With TASK on r2SCAN geometries, we obtain for Ge-substituted AlAs (F-43m, As-site dopant fraction 6.25%, dopant concentration 1.4×10²¹ cm⁻³) (periodic array of neutral dopants, at the undoped r2SCAN lattice, no spin-orbit coupling) (remark: the same calculation in HSE06 missed its lab check) a calculated change in the band gap on doping (between the host-like band edges) of -0.244 eV.
With r2SCAN, we obtain for iodine-doped cubic ZnS (space group F-43m), 6.25% S-site substitution, 1.6×10²¹ cm⁻³ (periodic array of neutral dopants, at the undoped r2SCAN lattice, no spin-orbit coupling) (remark: the same calculation in HSE06 missed its lab check; the sampled k-points may miss some valleys) a rise of the absorption edge (undoped host with as many electrons in jellium) of 1.297 eV, an optical effective mass (undoped host with as many electrons in jellium) of 0.504 m_e and a unscreened plasma energy (undoped host with as many electrons in jellium) of 2.09 eV.
Calculations on interstitial H in amorphous In-Mg-Zn oxide (In:Mg:Zn = 3:1:2) (mean over sites) with HSE06 (remark: a learned potential made the glass; not checked against measurements; in r2SCAN it would probably ionise first at some sites) yield a lowest single-hop barrier (charge -1, H moves among the metals) of 0.74 eV.
With rev-vdW-DF2 with spin-orbit coupling, we obtain for a bilayer of GaSe-type GaInTe2 (Te-In-Ga-Te from the bottom) on GaSe-type GaInTe2 (Te-Ga-In-Te from the bottom) in AbbA BccB stacking (sites lettered from the bottom, anions in capitals) (remark: not checked against measurements) a mean electrostatic potential at the upper layer's atoms minus the lower's of -36.9 mV.
With r2SCAN, we obtain for O on As's site at the perfect screw dislocation in GaAs [#216] (Burgers vector 1/2⟨110⟩, line along ⟨110⟩, core structure: glide set, reconstructed with a double period, one defect per 16.0 Å of line) (remark: this method missed its lab check in Si) a binding energy to the dislocation (positive if they attract, Fermi level 0.14 eV above the valence band) of 1.47 eV and a binding energy to the dislocation (positive if they attract, Fermi level 0.79 eV above the valence band) of 2.42 eV.
With HSE06, we obtain for a pair made of an O vacancy and La incorporated on the Zr sublattice in monoclinic ZrO2 [#14] (charge +2, spin 1/2, on the O site with 3 Zr at a mean 2.09 Å, about C1 symmetry, nucleus: Zr with 7 O at 2.04 to 2.25 Å, 2.21 Å from the atom with the most spin) (remark: the isotropic part lacks core polarization) an axial ⁹¹Zr hyperfine coupling b (A∥ = a + 2b) of 0.56 MHz.
Calculations on the P-doped Σ11(113)[1-10] symmetric tilt grain boundary in bcc Mo (substituting for Mo, 3.04 solute atoms per nm²) with LAK + Landauer transport (remark: the same calculation in r2SCAN missed its lab check on pure metals' clean boundaries; may not be converged) yield a specific resistance added to the clean boundary's of 0.288 fΩ m², a specific resistance of 1.20 fΩ m², a mean electron reflection probability of 58.5 % and a Landauer conductance per area of 0.4882 ×10¹⁵ S/m².
With PW6B95-D3(BJ)//ωB97X-D3(BJ), we obtain for the gas-phase abstraction pathway from Zn(CH3)2 + Cl to Zn(CH2)(CH3) + HCl a reaction enthalpy at 298 K of -10.0 kJ/mol.
Calculations on B at the coincidence interface of Mo(110) with two sheets of graphene (most stable site, one solute atom per 1.12 nm², matched at 16:22 surface cells, rotated by 6.2°, graphene strained by -0.1% and -2.6%) with r2SCAN+rVV10 (remark: an idealized interface, with no sites tried inside the graphene) yield a shortest B-Mo distance from the solute of 2.06 Å, a Bader charge of the B solute of -1.06 e and a Voronoi volume of the B solute of 10.3 Å³.
Calculations on a pair made of Ta incorporated on the Hf sublattice and Mg incorporated on the Hf sublattice in HfO2 [#29] (in its lowest form at each charge) with DD-r2SCAN (remark: not checked against measurements) yield a relaxation volume (charge -1, Fermi level at the valence band top) of -1.9 Å³, a relaxation volume (charge -1, Fermi level at the conduction band bottom) of -3.7 Å³, a slope of the formation energy with tensile biaxial strain in the (001) plane (charge -1, Fermi level at the valence band top) of 60 meV/% and a slope of the formation energy with tensile strain under uniaxial stress along [100] (charge -1, Fermi level at the valence band top) of 32 meV/%.
With LAK ΔSCF on r2SCAN geometries, we obtain for a W atom (bonded to 8 W at 2.51 to 3.32 Å and 2 Hf at 3.04 to 3.53 Å; 2.0 Å from the defect's centre; in the electrode's outer plane that the polarization points towards) at an O vacancy (2.0 Å into the orthorhombic Hf0.5Zr0.5O2 from the electrode's outer plane that the polarization points towards) in a stack of orthorhombic Hf0.5Zr0.5O2 MIM structure with W(001) electrodes (remark: atoms' shifts narrowly missed their lab check; one small model of the interface) a core-level W 4f binding-energy shift (relative to the same atom without the defect) of -0.26 eV.
Calculations on the reaction Zr* + 4 F* + CO(g) → Zr vacancy + ZrF4(CO)(g) at a top Zr atom (originally bonded to 6 F; already out on the surface, 6.4 Å from its lattice site) on surface-fluorinated monoclinic ZrO2(-111) (F coverage: 18.0 atoms/nm²) (in a rebuilt form of the surface, 1.33 nm² cell) with r2SCAN+rVV10 (remark: not checked against measurements; the surface has many rebuilt forms, and lower ones may exist; the surface is metastable, as it has a lower form) yield an overall reaction energy per atom removed of 2.19 eV.